Computed values

With r2SCAN+U, we obtain for AgNiRhF6 (P42nm) a me* (∥ ab) of 13 m_0 and an electron mass parallel to the c-axis of 19 m_0.
Calculations on CsF6Mn2 (Imma) with r2SCAN+U yield a ΔEf of -2.97 eV atom⁻¹.
Calculations on TmYO2(OH)2 (Pm) with r²SCAN yield an effective mass of electrons of 0.50 m_0.
Calculations on Au8Ga2Sn (C2/m) with r²SCAN yield a bandgap calculated with spin–orbit coupling (SOC) of 0.00 eV.
With r2SCAN shifted to the HSE06 gap+SOC, we obtain for CsBi3Se5 (Pnma) a refractive index along the a axis at 589 nm of 4.22, a refractive index nb at 589 nm of 4.57 and an index of refraction for c-polarized light (589 nm) of 4.79.
With HSE06, we obtain for GeMnO5Pr (P-1) (remark: 4f levels left out) a theoretical minimum direct band gap of 3.07 eV.
With r²SCAN, we obtain for Co2CuTi3 (P4/mmm) a d(log moment)/d(log volume) of 1.92 and an inverse volume compressibility of 150 GPa.
With r²SCAN, we obtain for Al2Au3Pd3 (P-62m) a ΔEf of -0.51 eV atom⁻¹.
With r²SCAN, we obtain for Mn3AlC2 (P63/mmc) a Re(ε) at 633 nm of 9.8 and an Im(ε) at 633 nm of 22.
With r2SCAN+U+rVV10, we obtain for AgFe2I8K (P-3) a Vzz(K) of -0.054 ×10²¹ V/m², a K quadrupolar asymmetry parameter ηQ of 0.57, a K quadrupolar coupling magnitude of 0.078 MHz, a highest ν_NQR(K) of 0.041 MHz, a Vzz(Ag) of -0.68 ×10²¹ V/m² and an Ag quadrupolar asymmetry parameter ηQ of 0.17.
Calculations on AgMg2Pd5 (Pbam) with r²SCAN yield a Vzz(Mg) of -0.21 ×10²¹ V/m², a Mg quadrupolar asymmetry parameter ηQ of 0.27, a Mg quadrupolar coupling magnitude of 1.03 MHz, a highest ν_NQR(Mg) of 0.305 MHz, a Vzz(Ag) of -5.84 ×10²¹ V/m² and an Ag quadrupolar asymmetry parameter ηQ of 0.03.
With r2SCAN+U, we obtain for FeO8RbS2 (P-3) an elastic tensor component C11 of 80.2 GPa, an elastic tensor component C12 of 5.6 GPa, an elastic tensor component C13 of 16.1 GPa, an elastic tensor component C33 of 32.1 GPa, an elastic tensor component C44 of 21.5 GPa and an elastic tensor component C14 of -0.8 GPa.